When Nb2Ga3 [Fdd2] is calculated with r2SCAN, the spin polarisation of the current, negative for the minority spin is 0.00 %, the lowest plasma frequency of any direction is 3.43 eV, the highest plasma frequency of any direction is 3.72 eV, the resistivity times mean free path is 16.5 10⁻¹⁶ Ω m², the resistivity times mean free path, along the best axis is 15.2 10⁻¹⁶ Ω m² and the resistivity times mean free path, along the worst axis is 17.6 10⁻¹⁶ Ω m². We ran r2SCAN on Au2InGa2 [P63/mmc] and found that its spin polarisation of the current, negative for the minority spin is 0.00 %, its lowest plasma frequency of any direction is 4.52 eV, its highest plasma frequency of any direction is 7.20 eV, its resistivity times mean free path is 12.6 10⁻¹⁶ Ω m², its resistivity times mean free path, along the best axis is 10.2 10⁻¹⁶ Ω m² and its resistivity times mean free path, along the worst axis is 23.8 10⁻¹⁶ Ω m². When PtCu3 [Pm-3m] is calculated with r2SCAN, the spin polarisation of the current, negative for the minority spin is 0.00 %, the lowest plasma frequency of any direction is 6.76 eV, the highest plasma frequency of any direction is 6.76 eV, the resistivity times mean free path is 8.9 10⁻¹⁶ Ω m², the resistivity times mean free path, along the best axis is 8.9 10⁻¹⁶ Ω m² and the resistivity times mean free path, along the worst axis is 8.9 10⁻¹⁶ Ω m². We ran r2SCAN on Co2Si3 [Pcca] and found that its spin polarisation of the current, negative for the minority spin is 0.00 %, its lowest plasma frequency of any direction is 2.71 eV, its highest plasma frequency of any direction is 4.11 eV, its resistivity times mean free path is 17.6 10⁻¹⁶ Ω m², its resistivity times mean free path, along the best axis is 13.4 10⁻¹⁶ Ω m² and its resistivity times mean free path, along the worst axis is 22.6 10⁻¹⁶ Ω m². We ran PBEsol on CeRu2Si2 [I4/mmm] and found that its spin polarisation of the current, negative for the minority spin is 0.00 % and its difference between the highest and the lowest plasma frequency is 0.53 eV. We ran r2SCAN+rVV10 on PdSn2 [I41/acd] and found that its spin polarisation of the current, negative for the minority spin is 0.00 %, its root-mean-square Fermi velocity is 7.95 10⁵ m/s, its lowest plasma frequency of any direction is 3.76 eV, its resistivity times mean free path is 16.8 10⁻¹⁶ Ω m², its resistivity times mean free path, along the best axis is 14.2 10⁻¹⁶ Ω m² and its resistivity times mean free path, along the worst axis is 26.4 10⁻¹⁶ Ω m². When Ba2PbBiO6 [C2/m] is calculated with r2SCAN, the spin polarisation of the current, negative for the minority spin is 0.00 %, the lowest plasma frequency of any direction is 3.34 eV, the highest plasma frequency of any direction is 3.53 eV, the resistivity times mean free path is 38.3 10⁻¹⁶ Ω m², the resistivity times mean free path, along the best axis is 35.8 10⁻¹⁶ Ω m² and the resistivity times mean free path, along the worst axis is 40.3 10⁻¹⁶ Ω m². We ran r2SCAN on B2 ruthenium aluminide [Pm-3m] and found that its spin polarisation of the current, negative for the minority spin is 0.00 %, its lowest plasma frequency of any direction is 8.03 eV, its highest plasma frequency of any direction is 8.03 eV, its resistivity times mean free path is 5.6 10⁻¹⁶ Ω m², its resistivity times mean free path, along the best axis is 5.6 10⁻¹⁶ Ω m² and its resistivity times mean free path, along the worst axis is 5.6 10⁻¹⁶ Ω m². When Mg2B [R-3m] is calculated with r2SCAN, the spin polarisation of the current, negative for the minority spin is 0.00 %, the lowest plasma frequency of any direction is 5.11 eV, the highest plasma frequency of any direction is 6.19 eV, the resistivity times mean free path is 13.5 10⁻¹⁶ Ω m², the resistivity times mean free path, along the best axis is 12.4 10⁻¹⁶ Ω m² and the resistivity times mean free path, along the worst axis is 16.7 10⁻¹⁶ Ω m². When Nb3Al3C [Fd-3m] is calculated with r2SCAN, the spin polarisation of the current, negative for the minority spin is 0.00 %, the lowest plasma frequency of any direction is 2.55 eV, the highest plasma frequency of any direction is 2.55 eV, the resistivity times mean free path is 25.0 10⁻¹⁶ Ω m², the resistivity times mean free path, along the best axis is 25.0 10⁻¹⁶ Ω m² and the resistivity times mean free path, along the worst axis is 25.0 10⁻¹⁶ Ω m². We ran r2SCAN on Zr4C3N [R-3m] and found that its spin polarisation of the current, negative for the minority spin is 0.00 %, its lowest plasma frequency of any direction is 3.24 eV, its highest plasma frequency of any direction is 4.88 eV, its resistivity times mean free path is 21.8 10⁻¹⁶ Ω m², its resistivity times mean free path, along the best axis is 17.8 10⁻¹⁶ Ω m² and its resistivity times mean free path, along the worst axis is 39.8 10⁻¹⁶ Ω m². We ran r2SCAN+rVV10 on Nb2PdSe6 [C2/m] and found that its spin polarisation of the current, negative for the minority spin is 0.00 %, its root-mean-square Fermi velocity is 4.05 10⁵ m/s, its lowest plasma frequency of any direction is 0.44 eV, its resistivity times mean free path is 64.1 10⁻¹⁶ Ω m², its resistivity times mean free path, along the best axis is 26.7 10⁻¹⁶ Ω m² and its resistivity times mean free path, along the worst axis is 804.0 10⁻¹⁶ Ω m².